Within r²SCAN+SOC, Co1 Cu2 N1 Pd1 (space group P4/mmm, no. 123) (-4.5% (001) biaxial strain, out-of-plane dimension fixed) is found to have a maximum site-projected spin moment of 1.556 μ_B and a maximum absolute site-resolved orbital moment m_orb of 0.092 μ_B.
Cd5 Se8 Sn3 (space group R-3m, no. 166) (+1.5% biaxial strain parallel to (0001)) was studied in PET-OMat-S (machine-learned potential), where its lowest q = 0 optical phonon frequency ν_opt (minus sign if imaginary) equals -36.18 1/cm.
Within HSE06, K3RbBr4 (space group Cmmm) is found to have a calculated min. direct gap of 5.418 eV.
Within HISS+SOC, Ir2 Pt1 Ti3 (space group P4/mmm, no. 123) (-1.2% biaxial strain parallel to (001)) is found to have a calculated electronic band gap of 0.0 eV.
Hf2 O7 Ra2 Sr1 (space group I4/mmm, no. 139) was studied in r2SCAN (remark: doubtful: two programs disagree under PBEsol), where its lowest q = 0 optical phonon frequency ν_opt (minus sign if imaginary) equals 32.04 1/cm.
Within PBEsol, Cu1 Mo1 Pt1 (space group I4mm, no. 107) is found to have a heat of formation of -0.1 eV per atom.
Within PBEsol, Hg2SiSeS3 (space group P1) (remark: without LO-TO splitting) is found to have a highest optical phonon frequency at Γ of 499 1/cm.
ZrNiAl-type YPdAl was studied in TM, where its V/N equals 20 Å³ per atom.
Within PET-OMat-S+D3(BJ) (machine-learned potential), Mg1 O2 Zn1 (space group P-3m1, no. 164) is found to have a V/N of 10 Å³ per atom.
Au2 La1 Pb2 (space group I4/mmm, no. 139) was studied in HSE06, where its heat of formation equals -0.4 eV per atom.
Al3 Co2 Sr1 (space group P6/mmm, no. 191) was studied in MS-B86bl (remark: doubtful), where its density of electronic states g(E) within roughly 0.2 eV on either side of the Fermi level equals 0.660 states/eV per atom.
In1 Pt1 Rh1 Sc1 (space group I-4m2, no. 119) was studied in PBEsol, where its V/N equals 16 Å³ per atom.
Within HSE06, Ni2 O6 Sb1 Sc1 (space group R3, no. 146) (remark: not the ground state) is found to have a V/N of 11 Å³ per atom.
Within LDA, Ni1 Pd5 (space group P4/mmm, no. 123) is found to have a calculated electronic band gap of 0.0 eV.
Within HSE06, As1 B4 P1 Sb2 (space group R3m, no. 160) (-1% uniaxial strain parallel to [11-20]) (remark: without LO-TO splitting) is found to have a highest optical phonon frequency at Γ of 782 1/cm.
Ca2 Pt3 Rh1 (space group R-3m, no. 166) was studied in PBEsol, where its density of electronic states g(E) within roughly 0.2 eV on either side of the Fermi level equals 0.403 states/eV per atom, its Voigt–Reuss–Hill shear modulus equals 72.32 GPa, its E_VRH equals 187.2 GPa, its elastic stiffness constant C11 equals 260.0 GPa, its elastic stiffness constant C12 equals 103.2 GPa and its elastic stiffness constant C13 equals 94.00 GPa.
Ti2 W1 (space group C2/m, no. 12) was studied in PBEsol, where its V/N equals 16 Å³ per atom.
Pb4 S5 Zn1 (space group I4, no. 79) was studied in HSE06, where its calculated electronic band gap equals 1.7 eV.
Within r2SCAN, K6 O1 Te2 (space group P-3m1, no. 164) is found to have a V/N of 33 Å³ per atom.
C1 Ge4 Si5 (space group R3m, no. 160) (-3% uniaxial strain parallel to [0001]) was studied in r2SCAN, where its avg. transverse strain εT equals 0.583 %.
TaV (space group P4/mmm) (3 + 3 superlattice) was studied in PBEsol, where its density of electronic states g(E) within roughly 0.4 eV on either side of the Fermi level equals 1.435 states/eV per atom, its Drude ħω_p (rms average over x, y and z) equals 6.989 eV, its in-plane Drude plasma frequency equals 7.487 eV, its Drude plasma frequency for light polarized along c equals 5.869 eV, its ρ × λ (directional average) equals 4.695 10⁻¹⁶ Ω m² and its resistivity–mean free path product in the basal plane equals 3.957 10⁻¹⁶ Ω m².
Ca1 Rh6 Sr3 Zn2 (space group R3m, no. 160) was studied in PET-OMat-S (machine-learned potential), where its shear sound speed (polycrystalline) equals 2.153 km s⁻¹ and its Debye characteristic temperature from elastic data equals 267.7 K.
Within PBEsol, P2 Pt1 Sr1 (space group P2/m, no. 10) is found to have a Debye characteristic temperature from elastic data of 293.3 K.
Within MACE-MPA-0 (machine-learned potential), cobalt monoboride (space group Pnma, no. 62) ([001], [010] shear strain component = +3%) is found to have a lowest q = 0 optical phonon frequency ν_opt (minus sign if imaginary) of 173.9 1/cm.